Calculated properties

At the HSE06 + Boltzmann transport with a constant relaxation time level, Cu9Mg2Y in P6_3/mmc (cell and coordinates from the r²SCAN meta-GGA) (remark: the same calculation in r2SCAN missed its lab check on Hall coefficients for a constant mean free path; so anisotropic that a polycrystal's value can lie far from the mean) shows an ordinary weak-field Hall coefficient at 295 K (negative if electron-like) (field along a) of 0.697 ×10⁻¹⁰ m³/C, an ordinary weak-field Hall coefficient at 295 K (negative if electron-like) (field along c) of -1.25 ×10⁻¹⁰ m³/C and an ordinary weak-field Hall coefficient at 295 K (negative if electron-like) (averaged over directions) of 0.050 ×10⁻¹⁰ m³/C.